Calculated properties

DD-RSH-CAM run on α-germanium, F_i center finished: r_min(F–Ge), charge state q = +1 = 1.87 Å
HSE06 on r2SCAN geometries run on melt-quenched amorphous InGaZnO4 (quench rate 3 K/ps), O atom (bonded to 2 Ga and 1 Zn; 3.29 Å from the defect) at interstitial H (charge -1; as a hydroxyl; nearest metals Ga at 2.4 Å, Ga at 2.5 Å, Zn at 2.5 Å, Ga at 2.8 Å and In at 2.8 Å) (remark: such values missed their lab check; a learned potential made the glass; the structure isn't a minimum in HSE06; metals trap two of the electrons, and in HSE06 such forms are almost never as stable as charge +1; includes a lasting rearrangement of the glass) finished: nuclear quadrupole coupling constant C_Q of ¹⁷O = 6.12 MHz
r²SCAN run on cobalt disilicide (space group No. 225), V_Co–V_Si complex (remark: not checked against measurements) finished: migration activation volume = -1.1 Å³, magnitude of the unstable-mode frequency at the saddle point = 5.3 THz
r²SCAN run on heavily antimony-doped 3C-SiC (F-43m) with 1.56% carbon-site substitution (7.6×10²⁰ cm⁻³), ordered array of charge-neutral dopants, undoped r2SCAN cell parameters, dopant point group -43m (remark: not checked against measurements) finished: average Sb nearest-neighbor distance = 2.302 Å, off-centre displacement of antimony = 0.00 Å, average first-shell distance around the replaced atom in the undoped lattice = 1.887 Å
r²SCAN run on Co at the fcc Cu Σ19(331)[1-10] symmetric tilt grain boundary, most favorable segregation site, 1 solute per 1.11 nm² finished: smallest Co-Cu spacing around the Co solute = 2.45 Å, Bader partial charge of the Co impurity atom = 0.20 e, Hirshfeld magnetic moment of the Co solute = 1.85 μB, volume of the Voronoi polyhedron around the Co solute = 11.6 Å³
HSE06 on r2SCAN geometries run on amorphous indium gallium zinc oxide with an atomic ratio of In:Ga:Zn = 3:1:1, Ga atom (bonded to 4 O; 2.69 Å from the defect) at an O vacancy holding two H (charge +2; as one H on metal and a hydroxyl; the missing O was bonded to 2 In and 2 Zn; nearest metals In at 2.0 Å, Zn at 2.2 Å, In at 2.4 Å, Zn at 2.7 Å and Zn at 3.1 Å) (remark: such values missed their lab check; a learned potential made the glass) finished: ⁷¹Ga quadrupole coupling C_Q (eQV_zz/h) = 18.8 MHz
PBEsol ΔSCF on r2SCAN geometries run on C (space group Fd-3m), Hf on C's site, charge 0, atom: C with 4 C at 1.53 to 1.59 Å and 1 Hf at 2.59 Å, 2.6 Å from the defect (remark: such values missed their lab check) finished: C 1s core-level binding energy shift from the defect-free crystal = 0.51 eV
scalar-relativistic Hartree-Fock run on isolated system of two neutral germanium atoms, state: lowest found, energy reference: free atoms (remark: not checked against measurements) finished: interaction energy at a separation of 2 Å = -0.104 eV
r²SCAN run on tungsten (space group No. 229), vacancy-mediated migration of Ti, substitutional on the W site, paired with V_W (remark: this method missed its lab check on differences between solutes) finished: activation energy for diffusion including vacancy formation, thermal equilibrium vacancies = 5.62 eV, activation energy of diffusion at a fixed vacancy concentration = 2.01 eV
r2SCAN on HSE06 geometries run on boron nitride (space group No. 216), nearest-neighbor V_B–V_N pair, charge +2, spin 1, about C3v symmetry, nucleus: N with 4 B at 1.56 to 1.58 Å, 2.47 Å from the atom with the most spin, mean of 6 alike finished: quadrupolar coupling constant CQ for nitrogen-14 = 0.29 MHz, ∫(ρ↑ − ρ↓) dV over the atom's Voronoi cell = 0.038 electrons
LAK on r2SCAN geometries run on amorphous GaZnO_x (Ga/Zn = 1/5), Ga atom (neighbours O at 1.80, 1.81 and 1.87 Å; nearest metal Ga at 2.67 Å; 1.4 Å from the defect) at an O vacancy (charge +1; the missing O was bonded to 2 Ga and 1 Zn; nearest metals Ga at 1.4 Å, Ga at 1.7 Å, Zn at 2.6 Å, Zn at 3.1 Å and Zn at 3.2 Å) (remark: a learned potential made the glass; the structure isn't a minimum in HSE06; this form is never the stable one in HSE06) finished: s contribution to the local spin moment in the PAW sphere = 0.035 electrons, spin-up minus spin-down p occupancy of the atom's PAW sphere = 0.080 electrons, d spin density integrated over the atom's PAW sphere = 0.016 electrons
r2SCAN+rVV10 run on LiF (100), reaction Li(py)* + F* → Li vacancy + LiF(py)(g) (py = pyridine) at a top Li atom (originally bonded to 5 F), in-plane supercell area: 1.18 nm2 (remark: not checked against measurements) finished: energy required for desorption of the etch product = 3.72 eV
RPBE run on ferrite (iron), Ti_Fe center (remark: this method missed its lab check) finished: one third of the trace of the isotropic elastic dipole tensor, Tr(P)/3 (positive if the defect expands the lattice) = 4.7 eV
HSE run on rutile tin dioxide, nearest-neighbor V_Sn–H_i pair, energetically preferred configuration in each charge state (remark: the supercell may bias an open shell's anisotropy; not checked against measurements) finished: Fermi level above EV at which the stable charge state changes between -2 and -3, for a hydrostatic volume change of -1.5% = 2.160 eV, Fermi level above EV at which the stable charge state changes between -2 and -3, for a hydrostatic volume change of +1.5% = 2.117 eV, CTL (-2/-3) referenced to the valence band edge, -2% in-plane biaxial strain on (001) = 2.153 eV, CTL (-2/-3) referenced to the valence band edge, +2% in-plane biaxial strain on (001) = 2.136 eV, defect level E(-2/-3) − Ev in the most stable orientation, uniaxially stressed along [100] to -1% strain = 2.153 eV, defect level E(-2/-3) − Ev in the most stable orientation, uniaxially stressed along [100] to +1% strain = 2.150 eV
HSE run on LiNbO3-type lithium tantalate, Na_i center (remark: the guest may have taken a host atom's site) finished: r_min(Na–O), charge state q = +1 = 2.15 Å
r2SCAN-D4/SMD//B3LYP-D4 run on Ge–Ge bond oxidation in Ge(OH)3-GeH3 (a germanium cluster model) by H2O2 in aqueous solution, with 3 more explicit water molecules and 1 mol dm⁻³ etchant, oxidation in more than one step, not the most favourable route found (remark: this method missed its lab check; ωB97M-V's barriers for Ge and SiGe are far above those from measured etch rates) finished: ΔG‡(25 °C, largest rise from reactants or any earlier minimum) = 79.1 kJ mol⁻¹
GGA-PBEsol run on La- and Nb-codoped o-HfO2 (Pca2₁), La at 6.25% and Nb at 6.25% of the cation sublattice, cell and ions relaxed to zero stress, single Hf28La2Nb2O64 SQS cell, single-domain state, 1 along the long axis, 3 along P measured from the fluorite phase (remark: not checked against measurements) finished: stiffness coefficient C11 = 351 GPa, stiffness coefficient C22 = 381 GPa, stiffness coefficient C33 = 363 GPa, stiffness coefficient C23 = 131 GPa, stiffness coefficient C13 = 110 GPa, stiffness coefficient C12 = 143 GPa
HSE06 (relaxed in HSE06) run on F interstitial in amorphous In-Ga-O (In:Ga = 2:1), site where it relaxes to a fluoride ion in the -1 charge state, F coordinated to Ga (1.98 Å) and In (2.25 Å), Fermi level at the CBM, relative to ½F2 (remark: a learned potential made the glass; not checked against measurements; one site in one model; includes a lasting rearrangement of the glass) finished: energy of formation for charge state -1 = -2.44 eV
ωB97M-V//r2SCAN+rVV10 run on amorphous HfO2 with 6.7 OH/nm², reaction O-H* + HfCp2Cl2 → O-Hf(C5H5)Cl2* + CpH (HfCp2Cl2 = dichlorobis(cyclopentadienyl)hafnium) at a full inhibitor layer of butanethiol (bound by BuSH + OH* → C4H9S* + H2O; 3.3 per nm²), 1.19 nm² periodic slab model (remark: not checked against measurements; a surface atom is drawn up, over an unknown barrier; from a constrained structure, not a true saddle; one patch of a glass that a learned potential made) finished: transition-state energy relative to the separated reactants = 1.51 eV, ETS − EIS, with the adsorbed state as initial state (IS) = 2.48 eV, transition-state destabilization by the inhibitor (positive if raised), inhibited minus uninhibited surface at their respective best sites = 2.17 eV
LAK run on AlSrSi (space group No. 187), cell and coordinates from the r²SCAN meta-GGA finished: mean Fermi velocity vF = 6.43 ×10⁵ m/s
r2SCAN+rVV10 run on O-deficient orthorhombic Pca2_1 ZrO2 with uncompensated vacancies on 3.12% of the O sites, film orientation: (111), biaxial strain: -2%, cell: Zr32O62, single domain, long axis: 1, polarization direction (fluorite reference): 3 (remark: not checked against measurements) finished: stiffness coefficient C44 = 91 GPa, stiffness coefficient C55 = 102 GPa, stiffness coefficient C66 = 138 GPa
RPBE//rev-vdW-DF2 run on TiSi (space group Pnma), (111) surface, outer planes as cut: Ti/Si/Ti/Ti at depths of 0.0/0.1/0.4/0.7 Å, axes: 6.5 × 3.6 × 5.0 Å (remark: not checked against measurements) finished: work function = 3.8 eV
PBEsol ΔSCF on r2SCAN+rVV10 geometries run on clean Rh(111), C atom (bonded to H, C and S, and to Rh of the surface; one of 2 alike) of intact adsorbed thiophene, at a coverage of 1.01/nm² (remark: not checked against measurements; at best metastable, as a reacted form is lower) finished: core-level C 1s binding-energy shift (relative to C bonded to H, C and S in gaseous thiophene, after adding the adsorbate-free surface's work function) = -0.82 eV
r2SCAN+rVV10 run on Al,F-codoped polar orthorhombic ZrO2 (Pca2₁) with Al on 12.5% of cation sites and F on 6.25% of anion sites, zero stress, one Zr28Al4O60F4 special quasirandom structure (SQS) (remark: the polar phase is strongly distorted; a more distorted form of the stress-free polar phase is lower) finished: effective coordination of F atoms = 1.9, average first-shell bond length of F = 2.048 Å